Calculations on the reaction O-H* + Hf(MeCp)2Me(OMe) → O-Hf(MeCp)2(OMe)* + CH4 (Hf(MeCp)2Me(OMe) = methoxo(methyl)bis(methylcyclopentadienyl)hafnium) at a full inhibitor layer of trimethoxy(propyl)silane (bound by Si(nPr)(OMe)3 + H* → SiC5H13O2* + CH4O; 2.8 per nm²) on amorphous SiO2 with 4.1 OH per nm² (1.45 nm² cell, gas at 10 Pa) with transition-state theory on HSE06-D3(BJ)//r2SCAN+rVV10 (remark: not checked against measurements; a structure isn't fully relaxed; from a constrained structure, not a true saddle; one patch of a glass that a learned potential made; the slab has a lower form; with estimated vibrations) yield a log10 of the first-order rate constant for reaction of the adsorbed species, in s⁻¹, at 250 °C of -31.3.